DFT results

We ran DFT-PBEsol on the (001) face-centered cubic Tm surface (7.5-Å-thick slab) and found that its density of states within about 0.2 eV of the Fermi level is 9.637 states/eV per atom, its spin polarisation near the Fermi level is -93.51 % and its largest spin moment on one atom is 1.118 μB.
When the (100) InAg₂Au₃ surface (space group Pmmn, no. 59) (4.8-Å-thick slab) is calculated with DFT-PBEsol (remark: doubtful), the density of states within about 0.2 eV of the Fermi level is 0.421 states/eV per atom.
When the (100) surface of Ir5Pt (space group Cmmm) (7.7 Å film) is calculated with MS0 (remark: doubtful), the density of states within about 0.2 eV of the Fermi level is 1.343 states/eV per atom.
When the (100) surface of CaRuAsF (space group P4/nmm) (6.0 Å film) is calculated with DFT-PBEsol, the density of states within about 0.2 eV of the Fermi level is 0.498 states/eV per atom.
We ran hybrid DFT (HSE06) on Cr₃WV₂ (space group Cmmm, no. 65) and found that its density of states within about 0.2 eV of the Fermi level is 0.475 states/eV per atom.
We ran HISS on the (11-20) surface of CaYSeS (space group R3m) (9.9 Å film) and found that its density of states within about 0.2 eV of the Fermi level is 0.473 states/eV per atom.
When the (10-10) surface of Pd6Ge2As (space group P-62m) (17.8 Å film) is calculated with r2SCAN+rVV10, the density of states within about 0.2 eV of the Fermi level is 0.224 states/eV per atom.
When the (100) V₃B₂ surface (space group P4/mbm, no. 127) (11.4-Å-thick slab) is calculated with DFT (r2SCAN), the density of states within about 0.2 eV of the Fermi level is 0.557 states/eV per atom.
We ran DFT (r2SCAN) on the (110) Au₃Nb₂ surface (space group I4/mmm, no. 139) (8.1-Å-thick slab) and found that its density of states within about 0.2 eV of the Fermi level is 0.862 states/eV per atom.
We ran hybrid DFT (HSE06) on In₃Rh₂Sc₃ (space group P-62m, no. 189) (remark: doubtful: the k-mesh, or the interpolation on it, may be too coarse) and found that its density of states within about 0.2 eV of the Fermi level is 0.680 states/eV per atom.
When a (11-20) slab of AuBaGe (≈9-Å-thick layer with the outermost Ba substituted by Ca, indices in the ordered crystal's lattice basis) is calculated with DFT (r2SCAN), the density of states within about 0.2 eV of the Fermi level is 0.825 states/eV per atom.
We ran DFT (r2SCAN) on the (10-10) surface of NiAs-type AlP (space group P63/mmc) (12.4 Å film) and found that its density of states within about 0.2 eV of the Fermi level is 0.136 states/eV per atom.
When the (010) PtPd₂Ge₂ surface (space group Cmc2₁, no. 36) (6.8-Å-thick slab) is calculated with rev-vdW-DF2, the density of states within about 0.2 eV of the Fermi level is 0.368 states/eV per atom.
We ran HISS on the (110) surface of W3GeSi5 (space group I4mm) (9.1 Å film) and found that its density of states within about 0.2 eV of the Fermi level is 0.303 states/eV per atom.
We ran DFT-PBEsol on the (110) PtTa surface (space group P4/nmm, no. 129) (14.2-Å-thick slab) (remark: doubtful) and found that its density of states within about 0.2 eV of the Fermi level is 0.643 states/eV per atom.
We ran HSE12 on a (110) slab of Cu₂PdSc₂ (≈12-Å-thick layer with the outermost Cu substituted by Ag, indices in the ordered crystal's lattice basis) and found that its density of states within about 0.2 eV of the Fermi level is 0.406 states/eV per atom.